First-principles data

We ran r²SCAN on an In atom (bonded to 5 O; 2.96 Å from the defect) at an O vacancy holding one H (charge +1; as H on metal; the missing O was bonded to 4 In; nearest metals In at 2.0 Å, In at 2.5 Å, In at 2.6 Å, In at 3.0 Å and In at 3.7 Å) in amorphous In2O3 (remark: such values missed their lab check, which had only other elements; a learned potential made the glass) and found that its ¹¹⁵In quadrupole coupling C_Q (eQV_zz/h) is 308 MHz and its electric field gradient asymmetry parameter is 0.34.
When an In atom (bonded to 5 O; 3.66 Å from the defect) at interstitial H (charge +1; as a hydroxyl; nearest metals Ga at 2.5 Å, Zn at 2.5 Å, Zn at 2.5 Å, Zn at 2.6 Å and Ga at 3.0 Å) in amorphous InGaZnO4 is calculated with LAK on r2SCAN geometries (remark: such values missed their lab check, which had only other elements; a learned potential made the glass), the ¹¹⁵In quadrupole coupling C_Q (eQV_zz/h) is 211 MHz.
When an In atom (with a share of the trapped electrons; neighbours O at 2.15, 2.15, 2.17 and 2.20 Å; nearest metal Zn at 2.73 Å; 1.88 Å from the defect) at an O vacancy (charge 0; the missing O was bonded to 1 In, 1 Ga and 2 Zn; nearest metals Zn at 1.5 Å, Ga at 1.7 Å, In at 1.9 Å, Zn at 2.6 Å and Zn at 3.6 Å) in amorphous mixed oxide of indium, gallium and zinc in the atomic proportions 2:1:2 is calculated with HSE06 on r2SCAN geometries (remark: such values missed their lab check, which had only other elements; a learned potential made the glass), the ¹¹⁵In quadrupole coupling C_Q (eQV_zz/h) is -83 MHz and the electric field gradient asymmetry parameter is 0.63.
We ran r²SCAN on an In atom (bonded to 5 O at 2.12 to 2.23 Å) in amorphous mixed oxide of indium, gallium and zinc in the atomic proportions 5:1:6 (non-defective cell, melt-quench realization 4) (remark: such values missed their lab check, which had only other elements; a learned potential made the glass) and found that its ¹¹⁵In quadrupole coupling C_Q (eQV_zz/h) is 93 MHz and its electric field gradient asymmetry parameter is 0.87.